DFT results

Ca$_3$YPd$_4$ (space group P4/mmm) by DFT (r2SCAN) -> CIELAB lightness L* 83, a* coordinate in CIELAB color space 1, CIE 1976 b* coordinate 17, CIELAB chroma 17